Calculated properties

## amorphous Si3N4 surface with 4.3 NH2 nm⁻² and 4.3 NH nm⁻², bis(hexafluoroacetylacetonato)copper adsorbed, 2.33 nm² periodic slab model
HSE06-D3(BJ)//r2SCAN+rVV10 results
remark: not checked against measurements; a lower, reacted state exists; one patch of a glass that a learned potential made; the slab has a lower form
energy change on adsorption of the intact molecule (negative if bound): -1.62 eV

## (0001)-oriented wurtzite ZnO with a hydroxyl-terminated surface carrying 5.6 bridged OH groups/nm², MoO2Cl2 adsorbed on a full inhibitor layer of butanethiol (bound by BuSH + OH* → C4H9S* + H2O; 5.5 per nm²), 1.44 nm² periodic slab model
rev-vdW-DF2//r2SCAN+rVV10 results
remark: not checked against measurements; the polar slab has an unscreened field
energy change on adsorption of the intact molecule (negative if bound): -0.24 eV

## amorphous WO3 with 4.1 OH/nm² (model of the native oxide on W), HfCl4 adsorbed on a full inhibitor layer of butylphosphonic acid (bound by BuPO3H2 + OH* → PC4H10O3* + H2O; 1.4 per nm²), 1.46 nm² periodic slab model
ωB97M-V//r2SCAN+rVV10 results
remark: not checked against measurements; one patch of a glass that a learned potential made; the adsorbed precursor has a lower state, perhaps behind a barrier
energy change on adsorption of the intact molecule (negative if bound): -1.24 eV

## a-HfO2 slab with 6.7 surface OH per nm², bis(cyclopentadienyl)cobalt adsorbed, 1.19 nm² periodic slab model
optB88-vdW//r2SCAN+rVV10 results
remark: not checked against measurements; one patch of a glass that a learned potential made
energy change on adsorption of the intact molecule (negative if bound): -1.16 eV

## bare Mo(110) slab, MoF6 adsorbed on a full inhibitor layer of acetylacetone (enol) (bound by Hacac → C5H7O2* + ½ H2; 3.3 per nm²), 1.54 nm² periodic slab model
optB88-vdW//r2SCAN+rVV10 results
remark: not checked against measurements; the adsorbed precursor is ionized, so this holds only at about one per cell
energy change on adsorption of the intact molecule (negative if bound): -1.59 eV

## Cu2O(100) with 5.6 bridging OH per nm² (a model of copper's native oxide), carrying the product of O-H* + Ru(acac)2(CO)2 → O-Ru(acac)(CO)2* + Hacac, H2 adsorbed, 1.43 nm² periodic slab model
HSE06-D3(BJ)//r2SCAN+rVV10 results
remark: not checked against measurements; the precursor's own reaction is doubtful; the reference surface relaxed to a lower form
energy change on adsorption of the intact molecule (negative if bound): -0.96 eV

## hydroxylated monoclinic ZrO2(-111), with 4.5 bridging OH per nm², carrying the product of Mo(PhEt)2 → Mo(PhEt)* + PhEt, H2 adsorbed, 1.33 nm² periodic slab model
r2SCAN+rVV10 results
remark: not checked against measurements; the precursor's own reaction is doubtful
energy change on adsorption of the intact molecule (negative if bound): -0.22 eV

## bare W(110) slab, tetrakis(ethylmethylamido)hafnium adsorbed on a full inhibitor layer of aniline (bound by aniline → C6H6N* + ½ H2; 2.7 per nm²), 1.48 nm² periodic slab model
rev-vdW-DF2//r2SCAN+rVV10 results
remark: not checked against measurements
energy change on adsorption of the intact molecule (negative if bound): -0.88 eV

## bare Ru(0001) slab, bis(ethylcyclopentadienyl)ruthenium adsorbed on a full inhibitor layer of 1-hexene (bound by BuCHCH2 → C6H11* + ½ H2; 4.4 per nm²), less one molecule per cell,, 1.57 nm² periodic slab model
optB88-vdW//r2SCAN+rVV10 results
remark: not checked against measurements
energy change on adsorption of the intact molecule (negative if bound): -1.28 eV

## H/Si(110) (1 H on each first-layer Si), methoxo(methyl)bis(methylcyclopentadienyl)hafnium adsorbed, 1.25 nm² periodic slab model
rev-vdW-DF2//r2SCAN+rVV10 results
remark: not checked against measurements
energy change on adsorption of the intact molecule (negative if bound): -0.57 eV

## AlN(0001), with NH2 on three in four of the top Al atoms and NH3 on the rest, carrying the product of N-H* + MoOCl4 → N-MoOCl3* + HCl, H2 adsorbed, 1.00 nm² cell
rev-vdW-DF2//r2SCAN+rVV10 results
remark: not checked against measurements; the polar slab has an unscreened field; the precursor's own reaction is doubtful
energy change on adsorption of the intact molecule (negative if bound): -0.11 eV

## TiN (100), bare, tricarbonyl(trimethylenemethane)ruthenium adsorbed on a full inhibitor layer of diethyl disulfide (bound by Et2S2 → 2 C2H5S*; 2.8 per nm²), 1.78 nm² periodic slab model
r2SCAN+rVV10 results
remark: not checked against measurements; its electronic state is in doubt
energy change on adsorption of the intact molecule (negative if bound): -0.49 eV

## bare Ir(111) slab, tetrakis(dimethylamido)hafnium adsorbed on a full inhibitor layer of (dimethylamino)trimethylsilane (bound by SiMe3(NMe2) → SiC5H14N* + ½ H2; 1.9 per nm²), 1.59 nm² periodic slab model
optB88-vdW//r2SCAN+rVV10 results
remark: not checked against measurements
energy change on adsorption of the intact molecule (negative if bound): -1.02 eV

## amorphous InGaZnO4 with 6.9 OH per nm², tricarbonyl(2,3-dimethylbutadiene)ruthenium adsorbed, 1.16 nm² cell
rev-vdW-DF2//r2SCAN+rVV10 results
remark: not checked against measurements; one patch of a glass that a learned potential made; the slab has a lower form
energy change on adsorption of the intact molecule (negative if bound): -0.73 eV

## amorphous MoO3 surface bearing 4.1 OH groups per square nanometer, a model of the native oxide on Mo metal, MoCl5 adsorbed on a full inhibitor layer of butylphosphonic acid (bound by BuPO3H2 + OH* → PC4H10O3* + H2O; 3.4 per nm²), 1.46 nm² periodic slab model
rev-vdW-DF2//r2SCAN+rVV10 results
remark: not checked against measurements; includes a rearrangement of the surface; one patch of a glass that a learned potential made
energy change on adsorption of the intact molecule (negative if bound): -0.99 eV

## clean c-TaN(100), distorted, (dimethylamino)trimethylsilane adsorbed, 1.54 nm² periodic slab model
r2SCAN+rVV10 results
remark: not checked against measurements; a structure isn't fully relaxed; the ideal slab's distortion is peculiar to this cell
energy change on adsorption of the intact molecule (negative if bound): -1.44 eV

## bare Cu(111) slab, bis(N,N'-diisopropylacetamidinato)cobalt adsorbed, 1.48 nm² periodic slab model
r2SCAN+rVV10 results
remark: a lower, reacted state exists; the adsorbed molecule has a nearly broken bond
energy change on adsorption of the intact molecule (negative if bound): -2.05 eV

## amorphous Si2N2O with surface coverages of 1.7 nm⁻² for NH2, 3.4 nm⁻² for OH and 3.4 nm⁻² for NH, bis(cyclopentadienyl)ruthenium adsorbed, 1.18 nm² periodic slab model
HSE06-D3(BJ)//r2SCAN+rVV10 results
remark: not checked against measurements; one patch of a glass that a learned potential made; the slab has a lower form
energy change on adsorption of the intact molecule (negative if bound): -0.85 eV

## amorphous SiO2 with 4.1 OH per nm², MoCl5 adsorbed on a full inhibitor layer of (dimethylamino)dimethyl(octyl)silane (bound by SiMe2(nOct)(NMe2) + H* → SiC10H23* + C2H7N; 2.8 per nm²), less one molecule per cell,, 1.45 nm² cell
optB88-vdW//r2SCAN+rVV10 results
remark: not checked against measurements; a better pose may have been missed; one patch of a glass that a learned potential made; the reference layer relaxed to a lower form; the slab has a lower form
energy change on adsorption of the intact molecule (negative if bound): -0.89 eV

## clean CoSi2(111) surface with Si-Co-Si trilayer termination, HfCl4 adsorbed on a full inhibitor layer of aniline (bound by aniline → C6H6N* + H*; 3.6 per nm²), less one molecule per cell,, 1.10 nm² periodic slab model
rev-vdW-DF2//r2SCAN+rVV10 results
remark: not checked against measurements
energy change on adsorption of the intact molecule (negative if bound): -1.03 eV

## bare Rh(111) slab, MoO2Cl2 adsorbed, 0.99 nm² periodic slab model
RPBE//r2SCAN+rVV10 results
remark: not checked against measurements; its electronic state is in doubt; r2SCAN+rVV10's magnetism here may be an artefact
energy change on adsorption of the intact molecule (negative if bound): -0.28 eV

## bare Pt(111) slab, H2O adsorbed on a full inhibitor layer of acetic acid (bound by AcOH → C2H3O2* + ½ H2; 7.2 per nm²), 1.67 nm² periodic slab model
RPBE//r2SCAN+rVV10 results
remark: r2SCAN+rVV10 missed its lab check on layers' densities and losses; includes a rearrangement of the surface
energy change on adsorption of the intact molecule (negative if bound): 0.30 eV

## bare Co(0001) slab, dicarbonyl(cyclopentadienyl)cobalt adsorbed on a full inhibitor layer of butanethiol (bound by BuSH → C4H9S* + ½ H2; 6.1 per nm²), 1.47 nm² periodic slab model
r2SCAN+rVV10 results
remark: not checked against measurements
energy change on adsorption of the intact molecule (negative if bound): -0.36 eV

## amorphous-like RuO2 layer on Ru(0001) with 3.8 surface OH per nm² (modelling Ru's native oxide), tetrakis(dimethylamido)hafnium adsorbed on a full inhibitor layer of bis(dimethylamino)dimethylsilane (bound by SiMe2(NMe2)2 + H* → SiC4H12N* + C2H7N; 1.9 per nm²), 1.57 nm² periodic slab model
rev-vdW-DF2//r2SCAN+rVV10 results
remark: not checked against measurements; a surface atom is drawn up, over an unknown barrier; includes a rearrangement of the surface; its electronic state is in doubt; one patch of a glass that a learned potential made
energy change on adsorption of the intact molecule (negative if bound): -0.70 eV

## a-Al2O3 slab with 7.2 surface OH per nm², bis(acetylacetonato)dioxomolybdenum adsorbed on a full inhibitor layer of acetic acid (bound by AcOH + OH* → C2H3O2* + H2O; 5.4 per nm²), 1.11 nm² periodic slab model
optB88-vdW//r2SCAN+rVV10 results
remark: not checked against measurements; crowded by its periodic images; one patch of a glass that a learned potential made; the reference layer relaxed to a lower form; the slab has a lower form
energy change on adsorption of the intact molecule (negative if bound): -1.19 eV

## native cobalt oxide, modelled as wurtzite CoO(0001) with 5.7 bridging OH/nm², MoCl5 adsorbed on a full inhibitor layer of 3-hexyne (bound by hexyne + H* → C6H11*; 2.8 per nm²), less one molecule per cell,, 1.40 nm² periodic slab model
rev-vdW-DF2//r2SCAN+rVV10 results
remark: not checked against measurements; includes a rearrangement of the surface; this method nearly closes the oxide's gap
energy change on adsorption of the intact molecule (negative if bound): -2.51 eV